DFT results

Compound  Space group  Case  Method  Result
Cr2Po4Ti  C2/m  -  DFT-r2SCAN  largest atomic moment 3.60 μB; magnetisation 0.48 T; size of the spin polarisation at Fermi level 95 %; lead of parallel spins over the best other order 33 meV per magnetic atom
Pt2YZn4  P42/mnm  (110) facet  DFT-r2SCAN  surface energy 1.2 J/m²
CuLa3O6  P2/m  -  r2SCAN+U  volume 15 Å³ per atom
CuLi3O3  P42/mnm  -  r2SCAN+U  volume 10 Å³ per atom
Mg2S3Zn  Cc  (33-1) facet  DFT-r2SCAN  surface energy 0.6 J/m²
Nb3Rh7  Cmmm  -  DFT-r2SCAN  magnetic moment 0.0 μB per atom
Y4Sb3Te  Pmmm  -  DFT-PBEsol  bulk modulus 67 GPa
Ag2HgS2Se2Si  C2  -  G₀W₀@r2SCAN, with spin-orbit coupling where it matters, averaged at 300 K, over all directions  mean electron mass by G0W0 0.186 mₑ